When NH3 on the mixed hafnium/nitrogen-terminated HfN (100) surface is calculated with r2SCAN+rVV10//rev-vdW-DF2 (remark: the same calculation in rev-vdW-DF2 missed its lab check; the program warned about an electronic state), the adsorption energy (negative if bound) is -1.17 eV.

When the activated complex for hydrogen diffusion into the (111) face of palladium (H coverage 1.7 atoms/nm², between the most stable subsurface sites at depths of up to 2.15 Å and 2.15–4.3 Å) is calculated with rev-vdW-DF2, the vibrational frequency of H in the fixed host (lower of two modes across the path) is 1384 cm⁻¹ and the vibrational frequency of H in the fixed host (higher of two modes across the path) is 1396 cm⁻¹.

We ran optB86b-vdW on r2SCAN geometries on vacancy-mediated migration of silver in tetragonal Mo2N [I41/amd, no. 141] (occupying the Mo lattice site, associated with a missing Mo atom) (remark: not checked against measurements; the host's order may not be its lowest; the perfect host can distort, which makes this less sure; activation energies built on it missed their lab check) and found that its migration barrier (in all three dimensions) is 3.50 eV and its top of the highest hop in which the guest moves (above the lowest guest-vacancy pair) is 1.48 eV.

We ran r2SCAN with HSE06 band edges on Cu on Li's site in ferroelectric LiTaO3 [R3c] (in the growth that favours it most, with chemical potentials relative to the elements of 0 eV for Cu and -3.07 eV for Li) (remark: not checked against measurements) and found that its formation energy with Fermi level at valence band top (charge +4) is -5.63 eV, its formation energy with Fermi level at valence band top (charge +3) is -5.09 eV, its formation energy with Fermi level at valence band top (charge +2) is -4.40 eV, its formation energy with Fermi level at valence band top (charge +1) is -2.46 eV, its formation energy with Fermi level at valence band top (charge 0) is 0.48 eV and its formation energy with Fermi level in mid gap is 0.26 eV.